ScCu3O6 (space group Cmmm) (-1.5% uniaxial strain along [010]) was studied in SevenNet-0 (machine-learned potential), where its energy relative to the unstrained cell equals 1.362 meV/atom and its uniaxial stress, positive in tension equals -2.784 GPa.

Within DFT (r2SCAN), stannite Cu2ZnSiTe4 (space group I-42m) (+2.4% biaxial strain in the (001) plane) is found to have an energy relative to the unstrained cell of 6.708 meV/atom and a mean in-plane stress, positive in tension of 1.632 GPa.

Within EAM (force field), Fe3PtNi2 (space group Cmmm) (+3.6% shear strain between [001] and [100]) is found to have an energy relative to the unstrained cell of 4.234 meV/atom and a shear stress of 3.275 GPa.

Within MACE-MPA-0 (machine-learned potential), Co3Ge2S2 (space group R-3m) (sheared by +4.5% between the [0001] and [1-100] axes) is found to have an energy relative to the unstrained cell of 6.288 meV/atom and a shear stress of 3.114 GPa.

Within CHGNet 0.3.0 (machine-learned potential), SrCaNi4F12 (space group C2/m) (+1% biaxial strain in the (001) plane) is found to have an energy relative to the unstrained cell of 0.532 meV/atom and a mean in-plane stress, positive in tension of 0.649 GPa.

AsKRb2 (space group P63/mmc) ((0001)-plane biaxial strain: +1%) was studied in MACE-MPA-0 (machine-learned potential), where its energy relative to the unstrained cell equals 0.869 meV/atom and its mean in-plane stress, positive in tension equals 0.320 GPa.

Within DFT-PBEsol, Mo15Se19Sn2 (space group R-3c) ((0001)-plane biaxial strain: -1%) is found to have an energy relative to the unstrained cell of 0.905 meV/atom and a mean in-plane stress, positive in tension of -0.674 GPa.

Ga2N6Na3Sc3 (space group P-6) ((0001)-plane biaxial strain: +1.6%) was studied in SevenNet-l3i5 (machine-learned potential), where its energy relative to the unstrained cell equals 2.402 meV/atom and its mean in-plane stress, positive in tension equals 1.688 GPa.

Within SevenNet-0 (machine-learned potential), PdPt3Si4 (space group P-1) (ε_[100] = -1.5%, uniaxial) is found to have an energy relative to the unstrained cell of 0.933 meV/atom and a uniaxial stress, positive in tension of -1.314 GPa.

Within DFT (r2SCAN), As2LaMg2 (space group P-3m1) ((0001)-plane biaxial strain: +3%) (remark: doubtful) is found to have an energy relative to the unstrained cell of 14.62 meV/atom.

Within EAM (force field), Ta5W3 (space group R32) (ε_[0001] = +1%, uniaxial) is found to have an energy relative to the unstrained cell of 0.936 meV/atom and a uniaxial stress, positive in tension of 1.728 GPa.

Mn3Si (space group Fm-3m) (+0.5% biaxial strain in the (001) plane) was studied in MACE-MPA-0 (machine-learned potential), where its energy relative to the unstrained cell equals 0.357 meV/atom and its mean in-plane stress, positive in tension equals 1.042 GPa.

CdCu2In2Se5 (space group Cm) ((001)-plane biaxial strain: +1.6%) was studied in SevenNet-l3i5 (machine-learned potential), where its energy relative to the unstrained cell equals 2.360 meV/atom and its mean in-plane stress, positive in tension equals 0.893 GPa.

Within PET-OMat-S (machine-learned potential), In9GaPb2 (space group P4/mmm) (+0.5% biaxial strain in the (010) plane) is found to have an energy relative to the unstrained cell of -0.054 meV/atom and a mean in-plane stress, positive in tension of -0.050 GPa.

B3 BeTe (sheared by +6.75% between the [110] and [001] axes) was studied in DFT (r2SCAN), where its energy relative to the unstrained cell equals 16.85 meV/atom and its shear stress equals 3.530 GPa.

NbNi5RuW (space group Pmm2) ((001)-plane biaxial strain: -2%) was studied in PET-OMat-S (machine-learned potential), where its energy relative to the unstrained cell equals 9.064 meV/atom and its mean in-plane stress, positive in tension equals -5.977 GPa.

Within PET-OMat-S (machine-learned potential), Al4CuNiRh6 (space group I4/mmm) ((001)-plane biaxial strain: +2.4%) is found to have an energy relative to the unstrained cell of 13.20 meV/atom and a mean in-plane stress, positive in tension of 6.561 GPa.

ordered SnS0.2Se0.6Te0.2 (space group I4mm) (ε_[001] = +2%, uniaxial) was studied in DFT (r2SCAN), where its energy relative to the unstrained cell equals 2.169 meV/atom and its uniaxial stress, positive in tension equals 1.183 GPa.

Hg2U (space group P6/mmm) ((0001)-plane biaxial strain: +2.4%) was studied in MACE-MPA-0 (machine-learned potential), where its energy relative to the unstrained cell equals 12.39 meV/atom and its mean in-plane stress, positive in tension equals 3.352 GPa.

Within PET-OMAD-S (machine-learned potential), Mn6Fe3Co2Ni (space group Cm) (+0.5% biaxial strain in the (001) plane) is found to have an energy relative to the unstrained cell of 0.767 meV/atom and a mean in-plane stress, positive in tension of 2.421 GPa.

Within SevenNet-0 (machine-learned potential), Ti3Sn (space group Pm-3m) (-0.8% biaxial strain in the (001) plane) is found to have an energy relative to the unstrained cell of 0.503 meV/atom and a mean in-plane stress, positive in tension of -0.563 GPa.

Ge3SeTe2 (space group Pmmn) (ε_[100] = +2.4%, uniaxial) was studied in BEEF-vdW, where its energy relative to the unstrained cell equals 3.044 meV/atom and its uniaxial stress, positive in tension equals 1.492 GPa.

Within PET-OMAD-S (machine-learned potential), ordered Be2ZnSe2.5Te0.5 (space group P3m1) ((0001)-plane biaxial strain: +0.5%) is found to have an energy relative to the unstrained cell of 0.451 meV/atom and a mean in-plane stress, positive in tension of 0.732 GPa.

Within EAM (force field), MoPdTaTi (space group P4mm) (sheared by +3% between the [100] and [001] axes) is found to have an energy relative to the unstrained cell of 4.365 meV/atom and a shear stress of 2.749 GPa.

Within DFT-PBEsol, ordered Si0.5Sn0.5 (space group P63mc) ((0001)-plane biaxial strain: +1%) is found to have an energy relative to the unstrained cell of 2.177 meV/atom and a mean in-plane stress, positive in tension of 1.375 GPa.

Within DFT-PBEsol, AgLaSe3Sr (space group C2/m) ((010)-plane biaxial strain: -1.5%) is found to have an energy relative to the unstrained cell of 3.092 meV/atom and a mean in-plane stress, positive in tension of -1.215 GPa.

Fe6InSb (space group P4/mmm) (+3.6% biaxial strain in the (001) plane) was studied in PET-OMat-S (machine-learned potential), where its energy relative to the unstrained cell equals 10.73 meV/atom and its mean in-plane stress, positive in tension equals 2.553 GPa.

Ba2F6Mg (space group I4/mmm) (sheared by +0.75% between the [001] and [100] axes) was studied in DFT-PBEsol, where its energy relative to the unstrained cell equals 0.094 meV/atom and its shear stress equals 0.274 GPa.

Within DFT (r2SCAN), Ag3Sn (space group P63/mmc) (-0.8% biaxial strain in the (10-10) plane) is found to have an energy relative to the unstrained cell of 0.777 meV/atom and a mean in-plane stress, positive in tension of -0.890 GPa.

Within DFT-PBEsol, Al4As2CdP2S (space group Pm) ((001)-plane biaxial strain: -1.5%) is found to have an energy relative to the unstrained cell of 5.071 meV/atom and a mean in-plane stress, positive in tension of -2.419 GPa.

CdPb6STe6 (space group R3m) ((0001) plane strained biaxially by +1%, remaining dimensions unchanged) was studied in PET-MAD-S 1.6 (machine-learned potential), where its energy relative to the unstrained cell equals 1.923 meV/atom and its mean in-plane stress, positive in tension equals 0.903 GPa.

Within DFT (r2SCAN), Br4Rb2S (space group I4/mmm) (sheared by +1.5% between the [100] and [001] axes) is found to have an energy relative to the unstrained cell of 0.182 meV/atom and a shear stress of 0.101 GPa.